Simulation summary

We ran optB88-vdW on a neutral O vacancy (site 2 of 6) in In2CrMnO6 (P1) (30-atom cell) and found that its total magnetic moment per cell is 21 μB and its maximum spin magnetic moment on a single atom is 4.151 μB.
When a neutral O vacancy (3-fold site) in SrSiV2O8 (P-3) (36-atom cell) is calculated with PBEsol, the total magnetic moment per cell is 2 μB.
We ran PBEsol on Fe substituting for Al (Fe_Al) in monoclinic aluminium niobate (12.5% Fe-doped) and found that its total magnetic moment per cell is 5 μB and its maximum spin magnetic moment on a single atom is 3.803 μB.
When Ru substituting for Bi (Ru_Bi) in Bi2SrO6 (P-31m, No. 162) (25% Ru-doped) is calculated with PBEsol, the total magnetic moment per cell is 1 μB and the maximum spin magnetic moment on a single atom is 0.610 μB.
When Se substituting for Cl (Se_Cl) in Sb4O5Cl2 (P21/c, No. 14) (1 out of 8) is calculated with r2SCAN, the total magnetic moment per cell is 1 μB and the maximum spin magnetic moment on a single atom is 0.430 μB.
We ran LDA on Zn substituting for Si (Zn_Si) (site 1 of 2) in keatite (silicon dioxide) (P43212, No. 96) (1 out of 12) and found that its total magnetic moment per cell is 2 μB and its maximum spin magnetic moment on a single atom is 0.364 μB.
We ran r2SCAN+D3(BJ) on O substituting for Cl (O_Cl) in LuLiRb2Cl6 (Fm-3m, No. 225) (1 out of 24) and found that its total magnetic moment per cell is 1 μB and its maximum spin magnetic moment on a single atom is 0.812 μB.
When Ba substituting for Rb (Ba_Rb) in AlLiRb2H6 (Fm-3m, No. 225) (1 out of 8) is calculated with r2SCAN (remark: doubtful), the total magnetic moment per cell is 0.409 μB and the maximum spin magnetic moment on a single atom is 0.013 μB.